Calculations on SrV4O10 [P-1] with HSE06 hybrid DFT yield an enthalpy of formation of -2.65 eV/atom.

Calculations on the AlFe3Ho2(10-11) surface [R-3m, rhombohedral] with r2SCAN meta-GGA yield an E_vac − EF of 2.74 eV.